DFT results

α-LiFeO2-type lithium indium oxide by HSE06 => magnetic moment 0.0 μ_B/atom
TiNi₂LiSi₂O₈ in Pc, monoclinic by r²SCAN+U => magnetic moment 0.0 μ_B/atom
Be₂HgTe₃ in Cmc2₁, orthorhombic by r²SCAN+rVV10 => magnetic moment 0.0 μ_B/atom
GaMo₂N in P6₃/mmc, hexagonal by r2SCAN => magnetic moment 0.0 μ_B/atom
Hf9PdZn3Pb in P4mm by r²SCAN+rVV10 => magnetic moment 0.0 μ_B/atom
FeNbLiSi in F4̄3m, cubic by r2SCAN => magnetic moment 0.0 μ_B/atom
Sn5Se6 in C2/m by r²SCAN+rVV10 => magnetic moment 0.0 μ_B/atom
ZrAl4C4 in P-3m1 by r2SCAN => magnetic moment 0.0 μ_B/atom
Ir₅Si₄ in P2/m, monoclinic by r2SCAN => magnetic moment 0.0 μ_B/atom
PrMgNi4 in F-43m by r2SCAN (remark: 4f moments left out; the magnetic order is undecided) => magnetic moment 0.1 μ_B/atom
Pa2U2Hf5P10 in P-1 by r2SCAN => magnetic moment 0.0 μ_B/atom
Cd16S15 in I-43m by r²SCAN+rVV10 => magnetic moment 0.0 μ_B/atom
titanium pyroarsenate in C2, monoclinic by r2SCAN => magnetic moment 0.0 μ_B/atom
InTlCl₂ in P2₁3, cubic by r²SCAN+rVV10 => magnetic moment 0.0 μ_B/atom
Li29Zn2O(CN2)15(NH2) in P1 by r2SCAN => magnetic moment 0.0 μ_B/atom
Cu3ScAl2O6 in P63/mcm by r2SCAN => magnetic moment 0.0 μ_B/atom
Mo₂NbO₆ in P4₂/mnm, tetragonal by r2SCAN => magnetic moment 0.0 μ_B/atom
GaOF in Pnma, orthorhombic by r²SCAN+rVV10 => magnetic moment 0.0 μ_B/atom
CuLi₂PO₄ in Cmcm, orthorhombic by HSE06 => magnetic moment 0.0 μ_B/atom
ferric titanate in Cmc2₁, orthorhombic by r²SCAN+U => magnetic moment 0.0 μ_B/atom
anti-CdCl2-type caesium oxide in R3̄m, rhombohedral by r²SCAN+rVV10 => magnetic moment 0.0 μ_B/atom
ScBeGdO₄ in Pnma, orthorhombic by r2SCAN (remark: the magnetic order is undecided) => magnetic moment 1.0 μ_B/atom
CrBi₃₀GdSe₄₀S₈ in P1, triclinic by r²SCAN+rVV10 (remark: the magnetic order is undecided) => magnetic moment 0.1 μ_B/atom
V₃Li₁₆S₁₁ in R3̄m, rhombohedral by r²SCAN+rVV10 => magnetic moment 0.0 μ_B/atom
strontium mononitride in C2/m, monoclinic by r²SCAN+rVV10 => magnetic moment 0.0 μ_B/atom
Sc₂₁CsTe₃₂ in C2/m, monoclinic by r²SCAN+rVV10 => magnetic moment 0.0 μ_B/atom
Mo₃Ce₂O₁₂ in C2/c, monoclinic by r2SCAN (remark: the magnetic order is undecided) => magnetic moment 0.1 μ_B/atom
Sn₂V₂TaC₂ in P3̄m1, trigonal by PBEsol => magnetic moment 0.0 μ_B/atom
Ta5Os8Ir27 in P-6m2 by r2SCAN => magnetic moment 0.0 μ_B/atom
BaPdPtTlIn in P4/nmm by r2SCAN => magnetic moment 0.0 μ_B/atom
BeCsSiH₅ in Pnnm, orthorhombic by r2SCAN => magnetic moment 0.0 μ_B/atom
Ni₂WC₈N₈ in I4/mcm, tetragonal by r2SCAN => magnetic moment 0.0 μ_B/atom